Calculated properties

* Ca₂FeO₆Ta (P2₁/c), calculated at 600 K: r2SCAN+U a-axis lattice thermal conductivity of a single 100 nm grain 2.5 W/mK, κL along b in a single 100 nm grain 2.4 W/mK, c-axis lattice thermal conductivity of a single 100 nm grain 2.5 W/mK
* hafnium oxide (HfO₂) (Pmn2₁), calculated at 600 K: DFT (r2SCAN) a-axis lattice thermal conductivity of a single 100 nm grain 4.8 W/mK, κL along b in a single 100 nm grain 3.9 W/mK, c-axis lattice thermal conductivity of a single 100 nm grain 4.9 W/mK
* CoMnO₆Sc₂ (P2₁/c), calculated at 300 K: r2SCAN+U a-axis lattice thermal conductivity of a single 100 nm grain 3.6 W/mK, κL along b in a single 100 nm grain 3.7 W/mK, c-axis lattice thermal conductivity of a single 100 nm grain 3.0 W/mK
* iron indium sulfide (FeIn₂S₄) (I4̄2m), calculated at 600 K: r2SCAN+rVV10 a-axis lattice thermal conductivity of a single 100 nm grain 2.4 W/mK, κL along b in a single 100 nm grain 2.4 W/mK, c-axis lattice thermal conductivity of a single 100 nm grain 2.1 W/mK
* lithium manganese phosphate (LiMnPO₄) (Cmcm), calculated at 600 K: r2SCAN+U a-axis lattice thermal conductivity of a single 100 nm grain 2.9 W/mK, κL along b in a single 100 nm grain 2.5 W/mK, c-axis lattice thermal conductivity of a single 100 nm grain 3.0 W/mK
* magnesium sulfide (MgS) (R3m), calculated at 300 K: DFT (r2SCAN) a-axis lattice thermal conductivity of a single 100 nm grain 18 W/mK, κL along b in a single 100 nm grain 18 W/mK, c-axis lattice thermal conductivity of a single 100 nm grain 15 W/mK
* BeCdGe₂P₄ (I4̄), calculated at 600 K: DFT (r2SCAN) a-axis lattice thermal conductivity of a single 100 nm grain 4.3 W/mK, κL along b in a single 100 nm grain 4.3 W/mK, c-axis lattice thermal conductivity of a single 100 nm grain 3.2 W/mK
* BaCr₂O₈Zn (R3̄), calculated at 300 K: DFT (r2SCAN) a-axis lattice thermal conductivity of a single 100 nm grain 1.8 W/mK, κL along b in a single 100 nm grain 1.8 W/mK, c-axis lattice thermal conductivity of a single 100 nm grain 1.2 W/mK
* BaLaCuS3 (Pnma), at 300 K: r2SCAN+rVV10 a-axis lattice thermal conductivity of a single 100 nm grain 1.2 W/mK, κL along b in a single 100 nm grain 2.2 W/mK, c-axis lattice thermal conductivity of a single 100 nm grain 1.0 W/mK
* Ba₃MgO₉Ru₂ (P3̄m1), calculated at 600 K: DFT (r2SCAN) a-axis lattice thermal conductivity of a single 100 nm grain 2.6 W/mK, κL along b in a single 100 nm grain 2.6 W/mK, c-axis lattice thermal conductivity of a single 100 nm grain 2.4 W/mK
* Ba₂Se₃Y (C2/m), calculated at 600 K: r2SCAN+rVV10 (remark: metallic, and in good metals electrons carry most of the heat; the lattice part leaves out scattering by electrons, so may be too high) a-axis lattice thermal conductivity of a single 100 nm grain 2.2 W/mK, κL along b in a single 100 nm grain 2.0 W/mK, c-axis lattice thermal conductivity of a single 100 nm grain 2.1 W/mK
* PdSiF6 (R-3), at 600 K: DFT (r2SCAN) a-axis lattice thermal conductivity of a single 100 nm grain 2.6 W/mK, κL along b in a single 100 nm grain 2.6 W/mK, c-axis lattice thermal conductivity of a single 100 nm grain 3.2 W/mK
* La₄O₄S₂Se (Amm2), calculated at 300 K: DFT (r2SCAN) a-axis lattice thermal conductivity of a single 100 nm grain 4.7 W/mK, κL along b in a single 100 nm grain 5.7 W/mK, c-axis lattice thermal conductivity of a single 100 nm grain 2.1 W/mK
* K3Eu(PO4)2 (P21/m), at 300 K: DFT (r2SCAN) a-axis lattice thermal conductivity of a single 100 nm grain 0.83 W/mK, κL along b in a single 100 nm grain 1.2 W/mK, c-axis lattice thermal conductivity of a single 100 nm grain 1.1 W/mK
* BaLaAlO4 (P212121), at 300 K: DFT (r2SCAN) a-axis lattice thermal conductivity of a single 100 nm grain 1.7 W/mK, κL along b in a single 100 nm grain 1.8 W/mK, c-axis lattice thermal conductivity of a single 100 nm grain 1.7 W/mK
* BeCN₂ (I4̄2d), calculated at 600 K: DFT (r2SCAN) a-axis lattice thermal conductivity of a single 100 nm grain 6.0 W/mK, κL along b in a single 100 nm grain 6.0 W/mK, c-axis lattice thermal conductivity of a single 100 nm grain 11 W/mK